{"formula": "Y3P2Bi", "sg": "P-3m1", "xc": "HSE", "near-Fermi-level density of states (DOS, window half-width ≈ 0.4 eV) [states/eV per atom]": 0.161}
{"formula": "AuGe4", "sg": "#152", "case": "in the unit cell of IrGe4", "xc": "GGA-PBEsol", "near-Fermi-level density of states (DOS, window half-width ≈ 0.4 eV) [states/eV per atom]": 0.391}
{"formula": "TaFeBa2O6", "sg": "#123", "case": "+0.8% isotropic strain within the (001) plane", "xc": "DFT-LDA", "remark": "not the ground state", "near-Fermi-level density of states (DOS, window half-width ≈ 0.2 eV) [states/eV per atom]": 0.259, "spin polarisation in the vicinity of the Fermi level [%]": -48.44, "maximum spin magnetic moment on a single atom [μB]": 3.295}
{"formula": "CdMg2S2Te", "sg": "#156", "xc": "SevenNet-0 (machine-learned potential)", "V/N [Å³ per atom]": 21.5}
{"formula": "HgZn2SeTe2", "sg": "P3m1", "xc": "GGA-PBEsol", "V/N [Å³ per atom]": 28.2}
{"formula": "Pd4Al", "sg": "I4/m", "xc": "RPA@r2SCAN", "heat of formation [eV per atom]": -0.53}
{"formula": "GaInB2As4", "sg": "#8", "case": "2.5 GPa", "xc": "r2SCANh", "theoretical bandgap [eV]": 0.96}
{"formula": "C20H8Cl4N2", "sg": "#14", "xc": "CHGNet 0.3.0+D3(BJ) (machine-learned potential)", "remark": "without LO-TO splitting", "highest phonon wavenumber at q = 0 (without LO–TO splitting) [1/cm]": 3144}
{"formula": "Ni2Co4Ir", "sg": "#160", "case": "-2% isotropic strain within the (0001) plane", "xc": "r²SCAN", "near-Fermi-level density of states (DOS, window half-width ≈ 0.2 eV) [states/eV per atom]": 0.896, "spin polarisation in the vicinity of the Fermi level [%]": -56.38, "maximum spin magnetic moment on a single atom [μB]": 1.923, "E_strained − E_unstrained [meV per atom]": 16.41, "average in-plane normal stress (+ tensile, − compressive) [GPa]": -11.60}
{"formula": "Bi2AcLi2Na", "sg": "#164", "case": "in the unit cell of NaLi2AcSb2", "xc": "PET-OMat-S (machine-learned potential)", "isotropic shear modulus μ (Hill approximation) [GPa]": 28.79, "isotropic Young's modulus in the Voigt–Reuss–Hill (VRH) scheme [GPa]": 70.10, "stiffness matrix element C11 [GPa]": 83.25, "stiffness matrix element C12 [GPa]": 18.99, "stiffness matrix element C13 [GPa]": 23.70, "stiffness matrix element C33 [GPa]": 72.89}
{"formula": "InScY6N8", "sg": "#12", "case": "+2% isotropic strain within the (001) plane", "xc": "r²SCAN", "V/N [Å³ per atom]": 14.4}
{"formula": "Hg4Se3S", "sg": "#9", "xc": "HSE06+D3(BJ)", "median energy of optical transitions [eV]": 4.936}
{"formula": "Sn2GePb5", "sg": "#44", "xc": "HSE", "near-Fermi-level density of states (DOS, window half-width ≈ 0.4 eV) [states/eV per atom]": 0.181}
{"formula": "Al7P2As3Sb2", "sg": "#160", "xc": "r²SCAN", "ρ_calc [g/cm^3]": 3.564, "mean NN distance [Å]": 2.452, "unit-cell parameter a [Å]": 4.070, "c lattice constant [Å]": 70.06, "average Al-site bond length (4 nearest neighbors) [Å]": 2.498}
{"formula": "Al2SSe2", "sg": "#109", "xc": "SevenNet-0 (machine-learned potential)", "compression modulus [GPa]": 25}
{"formula": "RuTi2Ge2", "sg": "#127", "xc": "HSE", "theoretical bandgap [eV]": 0.00}
{"formula": "PtPd3CoFe5", "sg": "#25", "xc": "HSE", "theoretical bandgap [eV]": 0.00}
{"formula": "In2NaAgTe4", "sg": "#42", "xc": "GGA-PBEsol", "V/N [Å³ per atom]": 34.9}
{"formula": "MnCu2SiS3Se", "sg": "#8", "xc": "GW (G0W0 from r2SCAN)", "theoretical bandgap [eV]": 2.12}
{"formula": "SnLa2I2", "sg": "#166", "xc": "HSE06+D3", "theoretical direct gap E_g,dir [eV]": 0.772}
{"formula": "cubic perovskite MnRbCl3", "xc": "GGA-PBEsol", "isotropic shear modulus μ (Hill approximation) [GPa]": 19.49, "isotropic Young's modulus in the Voigt–Reuss–Hill (VRH) scheme [GPa]": 49.86, "maximum spin magnetic moment on a single atom [μB]": 4.284, "Poisson's ratio (Voigt–Reuss–Hill average)": 0.279, "speed of sound (longitudinal, polycrystalline) [km s⁻¹]": 4.341, "v_t (polycrystal) [km s⁻¹]": 2.404, "measured": "MnRbCl3 (phase not stated): ordered moment = 3.9 μB (for Mn, 4.2 K, from (100)+(003)+(101) magnetic lines, neutron diffraction)"}
{"formula": "PbGe2Cl6", "sg": "#12", "case": "under uniaxial strain of -2% in the [100] direction", "xc": "r2SCAN+rVV10", "average electron effective mass [m_e]": 0.53}
{"formula": "In4AlAs2Sb3", "sg": "Imm2", "xc": "GGA-PBEsol", "heat of formation [eV per atom]": -0.11}
{"formula": "AgCuSc2Te4", "sg": "#46", "xc": "PET-MAD-S 1.6 (machine-learned potential)", "isotropic shear modulus μ (Hill approximation) [GPa]": 26.84, "isotropic Young's modulus in the Voigt–Reuss–Hill (VRH) scheme [GPa]": 68.69, "Poisson's ratio (Voigt–Reuss–Hill average)": 0.280, "speed of sound (longitudinal, polycrystalline) [km s⁻¹]": 3.775, "v_t (polycrystal) [km s⁻¹]": 2.088, "θ_D^el [K]": 233.7}